DFT results

r2SCAN meta-GGA run on BiSnCoLa4 in Cmcm, #63 finished: Bi 6p orbital occupancy per atom = 3.8, occupied Bi 6p band centre relative to E_F = -2.34 eV
r2SCAN meta-GGA run on OsSeS in P21/c finished: selenium electric field gradient (V_zz) = 25.2 ×10²¹ V/m², η_Q(Se) = 0.25, sulfur electric field gradient (V_zz) = 10.3 ×10²¹ V/m², η_Q(S) = 0.24, absolute value of eQV_zz/h at the sulfur nucleus = 17.3 MHz, maximum sulfur nuclear quadrupole resonance (NQR) frequency = 8.71 MHz
r2SCAN shifted to the HSE06 gap run on PrBiCu2O2S2 in P4mm (remark: 4f levels left out) finished: calculated absorption edge offset above E_g = 0.04 eV, lowest photon energy with direct absorption coefficient α_dir ≥ 10 μm⁻¹ = 2.85 eV, direct-transition absorption coefficient α(589 nm) = 2.8 per μm, ideal solar cell efficiency for a 0.5 μm thick absorber with direct absorption only = 28.8 %
r2SCAN meta-GGA run on Ir2Y2Si2C in C2/m, #12 finished: avg. Bader charge (Y) = 1.72 e, avg. Bader charge (Ir) = -1.26 e, avg. Bader charge (Si) = 0.09 e, avg. Bader charge (C) = -1.10 e
r2SCAN+rVV10 run on Cs3Pu2ZrSe6 in C2/m finished: calculated insulating-spin bandgap = 2.22 eV
r2SCAN+rVV10 run on Cu2Rb2Cl5 in Ima2, #46 finished: heat of formation = -1.5 eV atom⁻¹
r2SCAN meta-GGA run on MnRh6Sn in P4/mmm finished: maximum sphere-projected spin moment = 3.63 μ_B
r2SCAN+rVV10 shifted to the HSE06 gap run on Li2CsBr2Cl in Cmcm, #63 finished: lowest photon energy with direct absorption coefficient α_dir ≥ 1 μm⁻¹ = 6.17 eV, calculated absorption edge offset above E_g = 0.12 eV, lowest photon energy with direct absorption coefficient α_dir ≥ 10 μm⁻¹ = 6.87 eV, direct-transition absorption coefficient α(589 nm) = 0.00 per μm, ideal solar cell efficiency for a 0.5 μm thick absorber with direct absorption only = 0.0 %
r2SCAN+rVV10 run on Ba3Al2Sb4 in C2/m, 121Sb Mössbauer spectrum finished: average Mössbauer isomer shift (IS) referenced to InSb = 0.65 mm/s
r2SCAN meta-GGA run on CaPdPtSi2 in I-4m2 finished: interband ε_2 at 3 eV = 6.7, interband ε_2 at 5 eV = 7.5
r2SCAN meta-GGA run on Au4Ag2Ca in I4/mmm, #139 finished: Ag–Ag nearest-neighbor distance = 2.69 Å, Au–Au nearest-neighbor distance = 2.82 Å, Ca–Au nearest-neighbor distance = 3.06 Å
r2SCAN meta-GGA run on YCo5Ge3 in Cmcm finished: magnetization = 0.57 T, spin polarization at the Fermi level = -15 %
r2SCAN meta-GGA run on Zn2PbAs2 in P-3m1 finished: heat of formation = -0.2 eV atom⁻¹
r2SCAN+rVV10 run on KTlSe in P21/m finished: effective mass of electrons along the crystallographic b axis = 0.35 mₑ, electron m* at 17° relative to [101] = 0.36 mₑ, electron m* at 4° relative to [10−1] = 0.70 mₑ
r2SCAN+rVV10 run on OsTl3Br2Cl6 in C2/m, #12 finished: bromine electric field gradient (V_zz) = 5.84 ×10²¹ V/m², η_Q(Br) = 0.70, absolute value of eQV_zz/h at the bromine nucleus = 43.6 MHz, maximum bromine nuclear quadrupole resonance (NQR) frequency = 23.5 MHz
r2SCAN+rVV10 run on KRbSiSe2S in C2/m, #12 finished: conduction-band density-of-states effective mass = 1.0 mₑ, N_C (300 K) = 2.7e+19 cm^-3, energy separation between the two lowest conduction bands = 0.70 eV, hole mass = 3.2 mₑ, hole DOS effective mass = 5.4 mₑ, hole effective density of states (Nv) at 300 K = 3.1e+20 cm^-3
r2SCAN+rVV10 run on KSnCl3 in R3c finished: Sn–Cl nearest-neighbor distance = 2.59 Å, K–Cl nearest-neighbor distance = 3.12 Å
r2SCAN meta-GGA run on FrCuGaF6 in Imma finished: gallium electric field gradient (V_zz) = 5.56 ×10²¹ V/m², η_Q(Ga) = 0.04, absolute value of eQV_zz/h at the gallium nucleus = 23.0 MHz, maximum gallium nuclear quadrupole resonance (NQR) frequency = 11.5 MHz
HSE06 + SOC run on tetragonal InTe in I4/mcm finished: conduction-band effective mass = 0.22 mₑ [measured: electron mass 0.09 m_e (tetragonal)]
r2SCAN+rVV10 run on C16H14Br2N2O2 in P2_1/c, #14 finished: effective mass of electrons along the crystallographic b axis = 1.2 mₑ, electron mass in a direction 17° away from the perpendicular to the b–c plane = 6.4 mₑ, effective electron mass at 17° to the c direction = 11 mₑ
r2SCAN meta-GGA run on HfLaGe in I4/mmm, #139 finished: ħω_p = 2.89 eV, r.m.s. Fermi speed = 3.99 ×10⁵ m/s, ρλ = 24.8 ×10⁻¹⁶ Ω m², lowest free-carrier plasma energy = 1.72 eV, ω_p,max = 3.32 eV, electrical resistivity times electron mean free path (ρ·λ) for transport along the best axis = 18.7 ×10⁻¹⁶ Ω m²
r2SCAN meta-GGA run on CoMoTa2 in P4/mmm, #123 finished: Ta–Co nearest-neighbor distance = 2.71 Å, Ta–Mo nearest-neighbor distance = 2.74 Å
r2SCAN meta-GGA run on AuAg2Ca5 in I4/mcm, #140 finished: Ag 4d orbital occupancy per atom = 9.9, occupied Ag 4d band centre relative to E_F = -5.25 eV, Au 5d orbital occupancy per atom = 9.9, occupied Au 5d band centre relative to E_F = -4.46 eV
r2SCAN+rVV10 run on Pu3TeBr7 in P3m1, #156 finished: in-plane (ab) electron effective mass = 18 mₑ, conduction-band effective mass along c = 46 mₑ